GGA-PBEsol run on HgPb4SSe4 (space group R3m, No. 160) finished: electron effective mass = 0.13 m_e
HSEsol run on W5Si3 (space group I4/mcm, No. 140), P = 12 GPa finished: D(E) averaged from about 0.4 eV below to about 0.4 eV above EF = 0.403 states/eV per atom
GGA-PBEsol run on MnNi6Ga (space group P4/mmm) (remark: without LO-TO splitting) finished: highest-frequency Γ mode without LO–TO splitting = 296 cm-1
GGA-PBEsol run on ordered LaIn0.5Ga0.5 (space group P4/mmm, No. 123) finished: D(E) averaged from about 0.2 eV below to about 0.2 eV above EF = 0.612 states/eV per atom, mean Fermi speed = 3.262 10⁵ m/s
TM run on Ta2NbIr3Al3 (space group Amm2) (remark: doubtful: it includes the strain energy of another functional's geometry) finished: formation enthalpy = -0.64 eV/atom
PET-OMat-S (machine-learned potential) run on Na2BaSiSe4 (space group I-42m, No. 121) finished: bulk modulus = 27 GPa
rev-vdW-DF2 run on PdO2F5 (space group P1) finished: formation enthalpy = -0.82 eV/atom
SG4 run on Al7P4Sb3 (space group R3, No. 146), ε_biax = -2% in the (11-20) plane finished: directionally averaged hole effective mass (harmonic mean) = 0.313 m_e
LDA run on MnF6 (space group R-3, No. 148) finished: largest local spin magnetic moment μ_spin = 0.938 μ_B
HSE06+D3(BJ) run on TaSn4S6Se4 (space group P3m1, No. 156) finished: formation enthalpy = -0.62 eV/atom
SOGGA11 run on Ni4AgSn2Sb (space group I4/mmm, No. 139), in the unit cell of Ni4InSn2Sb finished: D(E) averaged from about 0.2 eV below to about 0.2 eV above EF = 0.785 states/eV per atom
GGA-PBEsol run on Cu3Au-type PtNi3, +2% biaxial strain in (111), no Poisson relaxation finished: net magnetic moment μ = 0.61 μB/atom; vs measured: unstrained PtNi3 (Cu3Au type (L1_2), ordered, Pm-3m): saturation moment per atom = 0.38 μB (annealed, ordered; extrapolated to 0 K)
r2SCAN+D3(BJ)-ATM run on C11H7N (space group P21, No. 4), P = 6 GPa finished: calculated minimum direct band gap = 2.470 eV
PET-OMAD-S (machine-learned potential) run on ordered Hg0.5Zn0.5Se0.5Te0.5 (space group Cc, No. 9) finished: formation enthalpy = -0.34 eV/atom
rev-vdW-DF2 run on NbOCl2 (space group C2/m) finished: volume per atom = 20.1 Å^3/atom
GW (G0W0 from r2SCAN) run on RbNbI5Cl (space group P1) finished: calculated energy band gap = 1.62 eV